Compound & Space group & experiment & Method & Result \\
\hline
laurionite-type Sr(OH)I & - & - & r²SCAN+rVV10 & density 4.43 g/cm³; energy above competing phases -77 meV/atom; cohesive energy 4.21 eV/atom \\
cubic AcRh & No. 221 & - & r²SCAN+rVV10 & density 10.99 g/cm³; energy above competing phases 190 meV/atom; cohesive energy 5.36 eV/atom; states at Fermi level 0.61 per eV per atom \\
orthorhombic Sr$_{2}$ScSn$_{2}$ & No. 65 & - & r²SCAN & density 4.65 g/cm³; energy above competing phases 41 meV/atom; cohesive energy 3.55 eV/atom; states at Fermi level 0.23 per eV per atom \\
sudovikovite (PtSe$_{2}$) & - & density 9.53 g/cm³ & r²SCAN+D4 & density 9.06 g/cm³; energy above competing phases -108 meV/atom \\
orthorhombic LuPdAl$_{2}$ & No. 63 & - & GGA-PBEsol & density 7.79 g/cm³; states at Fermi level 0.42 per eV per atom \\
half-Heusler VRuSb & - & - & r²SCAN+rVV10 & density 8.46 g/cm³; energy above competing phases 29 meV/atom; cohesive energy 5.11 eV/atom \\
tetragonal LaRh$_{2}$Si$_{2}$ & No. 139 & - & r²SCAN & density 7.56 g/cm³; energy above competing phases -62 meV/atom; cohesive energy 5.95 eV/atom; states at Fermi level 0.50 per eV per atom \\
orthorhombic RaCuN & No. 63 & - & r²SCAN+rVV10 & density 7.45 g/cm³; energy above competing phases 28 meV/atom; cohesive energy 3.90 eV/atom \\
orthorhombic TbNiAl$_{2}$ & No. 63 & - & r²SCAN & density 6.34 g/cm³; energy above competing phases -33 meV/atom; states at Fermi level 0.40 per eV per atom \\
tetragonal LaYNi$_{4}$ & No. 129 & - & r²SCAN & density 7.31 g/cm³; energy above competing phases 63 meV/atom; cohesive energy 4.71 eV/atom; states at Fermi level 0.49 per eV per atom \\
rhombohedral Ti$_{5}$Sn$_{3}$C$_{3}$ & No. 160 & - & r²SCAN & density 6.34 g/cm³; energy above competing phases 59 meV/atom; cohesive energy 5.81 eV/atom; states at Fermi level 0.40 per eV per atom \\
hexagonal Ca$_{3}$CrN$_{3}$H & No. 176 & - & r²SCAN+rVV10 & density 3.21 g/cm³; energy above competing phases -11 meV/atom; cohesive energy 4.50 eV/atom \\